At the one-shot HSE06 on r²SCAN+rVV10 orbitals and geometries level, a free-standing (111) film of 6 cation layers cut from polar orthorhombic (Pca21) Hf0.5Zr0.5O2 (polar axis c, Hf and Zr in alternate planes, with 1 × (OH⁻ added on the positive face and H⁺ added on the negative face), doped with 2 Y for Hf and 1 O vacancy per 45 Å² cell, dopants in the middle layers) (remark: not checked against measurements; the doped film is only metastable) shows a ΔE<sub>sol</sub> (host + bixbyite Y<sub>2</sub>O<sub>3</sub> → doped host + monoclinic HfO<sub>2</sub>) of 0.298 eV per Y.